amorphous InGaZnO4, O atom (bonded to 1 In, 1 Ga and 1 Zn; to 2 In, 1 Ga and 1 Zn without the defect; 3.32 Å from the defect) at interstitial H (charge -1; as a hydroxyl; nearest metals Zn at 2.4 Å, Ga at 2.5 Å, Ga at 2.5 Å, In at 2.7 Å and Zn at 3.2 Å) | r²SCAN (remark: not checked against measurements; a learned potential made the glass; metals trap two of the electrons, and in HSE06 such forms are almost never as stable as charge +1; includes a lasting rearrangement of the glass; without the cell's charged background, about 0.2 eV higher per unit of positive charge; with the core hole its sign may differ) | initial-state O 1s core-level shift (CLS) from the mean O binding energy in the defect-free film: -0.66 eV | defect-induced initial-state shift in the O 1s binding energy of the same atom: -0.69 eV